Simulation summary

TaPt2Zn (space group P4/mmm) | r2SCAN meta-GGA | Ta 5d contribution to N(EF) in states per eV per Ta atom: 0.66 | Pt 5d contribution to N(EF) in states per eV per Pt atom: 0.20 | Zn 3d contribution to N(EF) in states per eV per Zn atom: 0.006
Y4Mg5Co2 (space group P2/m) | r2SCAN meta-GGA | Y 4d contribution to N(EF) in states per eV per Y atom: 1.02 | Co 3d contribution to N(EF) in states per eV per Co atom: 0.34
La3YAl4 (space group P4/mmm) | r2SCAN meta-GGA | La 5d contribution to N(EF) in states per eV per La atom: 0.33 | La 4f contribution to N(EF) in states per eV per La atom: 0.061 | Y 4d contribution to N(EF) in states per eV per Y atom: 0.29 | Al 3p contribution to N(EF) in states per eV per Al atom: 0.14
Ba2AlGe3 (space group Fmmm) | r2SCAN meta-GGA | Ba 5d contribution to N(EF) in states per eV per Ba atom: 0.52 | Al 3p contribution to N(EF) in states per eV per Al atom: 0.35 | Ge 4s contribution to N(EF) in states per eV per Ge atom: 0.12 | Ge 4p contribution to N(EF) in states per eV per Ge atom: 0.29
CaNiSb (space group I41md) | r2SCAN meta-GGA | Ca 3d contribution to N(EF) in states per eV per Ca atom: 0.20 | Ni 3d contribution to N(EF) in states per eV per Ni atom: 0.64 | Sb 5s contribution to N(EF) in states per eV per Sb atom: 0.017 | Sb 5p contribution to N(EF) in states per eV per Sb atom: 0.44
Co2PdGa3 (space group P4/mmm) | r2SCAN meta-GGA | Co 3d contribution to N(EF) in states per eV per Co atom: 0.54 | Pd 4d contribution to N(EF) in states per eV per Pd atom: 0.22 | Ga 4s contribution to N(EF) in states per eV per Ga atom: 0.030 | Ga 4p contribution to N(EF) in states per eV per Ga atom: 0.19
TaNb3W2Mo6 (space group Immm) | r2SCAN meta-GGA | Ta 5d contribution to N(EF) in states per eV per Ta atom: 0.34 | Nb 4d contribution to N(EF) in states per eV per Nb atom: 0.34 | W 5d contribution to N(EF) in states per eV per W atom: 0.28 | Mo 4d contribution to N(EF) in states per eV per Mo atom: 0.40
ScAg2In4 (space group P4/mmm) | r2SCAN meta-GGA | Sc 3d contribution to N(EF) in states per eV per Sc atom: 0.85 | Ag 4d contribution to N(EF) in states per eV per Ag atom: 0.067 | In 5s contribution to N(EF) in states per eV per In atom: 0.051 | In 5p contribution to N(EF) in states per eV per In atom: 0.28
VMoB (space group Pnma) | r2SCAN meta-GGA | V 3d contribution to N(EF) in states per eV per V atom: 0.48 | Mo 4d contribution to N(EF) in states per eV per Mo atom: 0.42 | B 2p contribution to N(EF) in states per eV per B atom: 0.055
Ba2Mg3AgGe4 (space group P-4m2) | r2SCAN meta-GGA | Ba 5d contribution to N(EF) in states per eV per Ba atom: 0.29 | Ag 4d contribution to N(EF) in states per eV per Ag atom: 0.15 | Ge 4s contribution to N(EF) in states per eV per Ge atom: 0.032 | Ge 4p contribution to N(EF) in states per eV per Ge atom: 0.66
NiCu2 (space group Cm) | r2SCAN meta-GGA | Ni 3d contribution to N(EF) in states per eV per Ni atom: 1.02 | Cu 3d contribution to N(EF) in states per eV per Cu atom: 0.10
MgIrSn (space group F-43m) | r2SCAN meta-GGA | Ir 5d contribution to N(EF) in states per eV per Ir atom: 0.58 | Sn 5s contribution to N(EF) in states per eV per Sn atom: 0.068 | Sn 5p contribution to N(EF) in states per eV per Sn atom: 0.58